additional F atom in a-Ru$_{72}$B$_{28}$, in one cell, at the most stable site, with nearby atoms Ru 2.18, Ru 2.23, Ru 2.27, B 2.44, Ru 2.70, Ru 2.74, Ru 2.75 Å away, without zero-point energy / RPBE on rescaled r²SCAN geometries (remark: not checked against measurements; a site's energy may be too low, if the glass itself settled; a most stable site has a host atom moved to another place, and a lower one may have been missed; a learned potential made the glass) / E$_{sol}$ (most stable site, per atom, vs. F$_{2}$ gas) -0.49 eV
cubic Sc$_{2}$O$_{3}$, point defect Ba$_\text{Sc}$, 8a site, CN = 6 (O), d$_{avg}$ = 2.12 Å / r²SCAN / unpaired electron count at charge +1 0.0 / unpaired electron count at charge 0 1 / unpaired electron count at charge -1 0.0
orthorhombic Sb2Se3 [Pnma], interstitial Zn / DD-RSH-CAM (remark: a lower state may be missing; this method missed its lab check) / transition level ε(0/2+) measured from the VBM 0.90 eV / transition level ε(0/2+) measured down from the CBM 0.47 eV
GeCl$_{4}$ + CH$_{3}$CH$_{2}$OH → GeCl$_{3}$OCH$_{2}$CH$_{3}$ + HCl (gas-phase protonolysis) / r²SCAN-D4//ωB97X-D3(BJ) (remark: the same calculation in ωB97M-V missed its lab check on activation energies) / enthalpy of activation at 298 K (singlet pathway, from separated reactants) 49.0 kJ/mol
Zn$_{2}$SnO$_{4}$ (P$_{4122}$) with 12.5% of the Zn sites occupied by Ti (3.1×10²¹ cm⁻³), charge-neutral periodic doping, site bonded to 6 oxygen atoms, cell fixed to the undoped r2SCAN lattice, no spin-orbit interaction / HSE06 on r²SCAN geometries (remark: this method missed its lab check) / m$_{opt}$,∥c (undoped host, RBA, matched electron concentration) 0.556 m_e / conductivity effective mass perpendicular to c (pristine host, rigid-band model, same electron density) 0.573 m_e
amorphous In-Ga-Zn oxide (In:Ga:Zn = 1:3:6), O atom (of a hydroxyl; neighbours Ga at 1.89 Å (which has 4 O), Zn at 2.10 Å (5 O), Zn at 2.21 Å (4 O); H at 0.977 Å; 0.98 Å from the defect) at interstitial H (charge +1; as a hydroxyl; nearest metals Zn at 2.3 Å, Ga at 2.5 Å, Ga at 2.6 Å, Zn at 2.7 Å and Ga at 3.1 Å) / LAK on r²SCAN geometries (remark: such values missed their lab check; a learned potential made the glass) / ¹⁷O quadrupolar coupling constant C_Q -6.02 MHz / asymmetry parameter of the nuclear quadrupole interaction 0.33
reaction O$_{2}$* → 2 O* on Ru(0001) precovered with 3.1 Me-amd per nm², 1.59 nm² cell, Me-amd: N,N'-dimethylacetamidinate / harmonic transition-state theory on rev-vdW-DF2 (remark: this method missed its lab check on clean surfaces' barriers) / log10(k$_{f}$/s⁻¹) at 200 °C 12.6 / log10(k$_{f}$/s⁻¹) at 300 °C 12.7 / log10(k$_{f}$/s⁻¹) at 400 °C 12.8 / log10 of the backward rate constant in site⁻¹ s⁻¹ at 300 °C and unit coverages -17.2
CoSi$_{2}$ (cobalt silicide) [Fm$\bar{3}$m], Cu randomly substituted for Co, mean over directions with stationary atoms, defect-to-lattice-site ratio 5.8:100, or 17% of the cobalt positions / LDA + Kubo-Greenwood on PBEsol geometries (remark: the extrapolation to zero broadening is over 20% unsure) / residual resistivity ρ$_{0}$ 8.9 μΩ cm / ρ$_{res}$/c (c = defect concentration) 1.5 μΩ cm per % of sites
V$_{2}$AlC (vanadium aluminum carbide) [P6$_{3}$/mmc], gold diffusing by the vacancy mechanism, replacing aluminum, with an aluminum-site vacancy as its partner / RPBE on r²SCAN geometries (remark: not checked against measurements) / vacancy–solute binding energy, positive for attraction 0.00 eV
hydroxylated monoclinic HfO$_{2}$ ($\bar{1}$11) facet with 2.3 terminal OH and 2.3 μ-OH groups per nm², Cl atom (bonded to Hf of the surface) of intact adsorbed SiMe2Cl2, adsorbate coverage of 0.76 per nm² / r²SCAN ΔSCF on r²SCAN+rVV10 geometries (remark: its lab check passed, but had no case like this; partly dissociated, with a bond stretched by over 18%; at best metastable, as a reacted form is lower) / Cl 2p3/2 BE (vs. E$_{vac}$ of the adsorbate-free surface, one-point calibration to experiment) 203.17 eV
reaction ScCp3* + H* → ScCp2* + CpH* on Al/Sc-terminated Al3Sc(111) precovered with 6.9 H per nm², in-plane cell area 2.03 nm² / harmonic transition-state theory on r²SCAN+rVV10//rev-vdW-DF2 (remark: the same calculation in rev-vdW-DF2 missed its lab check on clean surfaces' barriers; the surface itself rearranges; the search may have missed a lower arrangement of the layer; a lower path, on which other bonds change too, may exist; only an estimate, as no saddle converged; may be too fast, as any rise to the separated fragments isn't counted) / log10 of the forward rate constant in site⁻¹ s⁻¹ at 200 °C and unit coverages -9.9 / log10 of the forward rate constant in site⁻¹ s⁻¹ at 300 °C and unit coverages -5.7 / log10 of the forward rate constant in site⁻¹ s⁻¹ at 400 °C and unit coverages -2.8
the reaction MoBr4* + SiH3* → MoBr3* + SiH3Br* on Si-terminated hexagonal MoSi2(10-11) / optB88-vdW//rev-vdW-DF2 (remark: this method puts whole depositions too far uphill; the surface itself rearranges) / ΔE of reaction with adsorbates at infinite separation 0.35 eV
Hf(NMe2)4 adsorbed on fluorinated bixbyite In2O3(111), with 10.1 F per nm², undissociated, 0.56 molecules/nm² / r²SCAN+rVV10 (remark: the gap nearly closes, so it's sensitive to the cell and method; one of several forms of this termination; a bond of the surface opens) / shortest N-In bond length between adsorbate and surface 2.24 Å / shortest Hf-F bond length between adsorbate and surface 2.14 Å / largest change in Hf-N bond length on adsorption 0.210 Å / largest change in C-N bond length on adsorption 0.037 Å / largest change in C-H bond length on adsorption -0.015 Å
GaN (gallium nitride), point defect Re$_\text{Ga}$, net charge +1, electron spin 1/2, roughly Cs local symmetry / r²SCAN on HSE06 geometries / total spin population on the Ga atoms 0.08 electrons / total spin population on the N atoms 0.20 electrons / total spin population on the Re atoms 0.71 electrons
HfZrO4 [Pc], Sc on Hf's site next to a vacancy of O, on the O site with 2 Hf + 2 Zr neighbours at a mean 2.19 Å, net spin 0 μB at charge -1 and 1 μB at charge -2 / r²SCAN (remark: the pair isn't bound at some charges) / configuration-coordinate difference ΔQ between the q = -1 and q = -2 equilibrium geometries 1.86 amu^½ Å / peak atomic displacement for the -1/-2 charge-state pair 0.11 Å
cassiterite (SnO$_{2}$), point defect Ru$_\text{Sn}$, N↑ − N↓ equivalent to 3 μB at q = +1 and 2 μB at q = 0 / DD-r²SCAN / transition level ε(0/+) measured from the VBM 1.89 eV / transition level ε(0/+) measured down from the CBM 2.10 eV
surface-bound atomic chlorine on rhodium (110), 1.6 Cl/nm², most stable site / rev-vdW-DF2 / maximum displacement of the host atoms 0.07 Å / energy cost of distorting the host lattice 0.05 eV
BN [F$\bar{4}$3m], H$_\text{i}$-Si$_\text{B}$ associate, charge +1, spin 1/2, about C3v symmetry, nucleus: N with 4 B at 1.57 Å, 3.16 Å from the atom with the most spin, mean of 3 alike / HSE06 (remark: this charge is never the stable one) / ¹⁴N principal hyperfine coupling constant (smallest in magnitude) 4.34 MHz / ¹⁴N HFC principal value A$_{ii}$ (second largest in magnitude) 4.35 MHz / principal ¹⁴N hyperfine coupling constant of largest magnitude 4.88 MHz / core-polarization contribution to the ¹⁴N isotropic hyperfine coupling constant 0.08 MHz
complex of Ru(C2H5)Cl(CO)3 with Zn(C2H5)Cl formed when RuCl2(CO)3 and Zn(C2H5)2 exchange ligands in the gas phase, singlet / ωB97X-D3(BJ) / interatomic distance R(Ru-Cl) for the bond cleaved during the reaction 2.46 Å / bond order (Mayer) of the Ru–Cl bond broken on going from reactants to products 0.55 / interatomic distance R(Zn-C) for the bond cleaved during the reaction 2.85 Å / bond order (Mayer) of the Zn–C bond broken on going from reactants to products 0.06 / Ru–C separation for the bond created by the reaction 2.14 Å / Mayer bond order (MBO) of the Ru–C bond created during the reaction 0.86
bilayer of GaSe-type GaInS2 (S-Ga-In-S from the bottom) on HfSe2 sliding from AbC AccA to AbC BaaB stacking, stacking listed bottom to top, anions in uppercase, layers strained to a common in-plane lattice constant / rev-vdW-DF2 (remark: not checked against measurements) / a-axis lattice constant 3.734 Å / change in the potential step ΔV = V(vacuum above) − V(vacuum below) -77.1 mV / 2D ferroelectric polarization (half the magnitude of the out-of-plane dipole change per area on switching) 0.342 pC/m
In-Ga-Zn oxide (amorphous, 5:1:3 metal atomic ratio), In atom (bonded to 6 O at 2.10 to 2.33 Å), quenched structure 6, no defects / LAK on r²SCAN geometries (remark: such values missed their lab check, which had only other elements; a learned potential made the glass) / ¹¹⁵In NQCC (C_Q) 161 MHz
NiClF + HF → NiF$_{2}$ + HCl (gas-phase protonolysis) / collision-limit rate theory on PW6B95-D3(BJ)//ωB97X-D3(BJ) (remark: the same calculation in ωB97M-V missed its lab check on rates; no saddle was found, and the real rate may be far lower) / upper-bound log₁₀[k$_{∞}$(100 °C)/(cm³ molec⁻¹ s⁻¹)] -16.5 / upper-bound log₁₀[k$_{∞}$(200 °C)/(cm³ molec⁻¹ s⁻¹)] -14.9 / upper-bound log₁₀[k$_{∞}$(300 °C)/(cm³ molec⁻¹ s⁻¹)] -13.9 / upper-bound log₁₀[k$_{∞}$(400 °C)/(cm³ molec⁻¹ s⁻¹)] -13.2
cubic Y2O3 [Ia-3], Ca on Y's site next to F on O's site, charge -1, spin 1/2, on the Y site with 6 O at a mean 2.28 Å, about C1 symmetry / DD-PBE0 on HSE06 geometries / total spin population on the Ca atoms 0.00 electrons / total spin population on the F atoms 0.09 electrons / total spin population on the O atoms 0.34 electrons / total spin population on the Y atoms 0.56 electrons
second intermediate in the aqueous cleavage of the Si-O bond of SiF3-OGa(OH)2(H2O) (a cluster model of a silicate of Ga) by HF, 3 further explicit waters, etchant at 1 mol/L, associative path; at this point: adduct / ωB97M-V/SMD//B3LYP-D4 / Wiberg bond index (WBI) for the Si-O bond to the departing group 0.60 / IAO charge on the central Si atom 2.08 e / IAO atomic charge on the departing O atom -0.85 e